β-Si3N4 (P63/m), B on Si's site next to Hf on Si's site, charge 0, C1 but nearly Cs symmetry, local vibrational mode: the 3rd highest of 3, mostly of atoms other than the defect's B, in a phonon gap; r²SCAN (remark: its lab check passed, but had no case like this; may lie within the host's longitudinal optical band); isotopic shift Δν in the harmonic approximation (¹⁰B relative to ¹¹B at the B atom of the defect): 1.4 cm⁻¹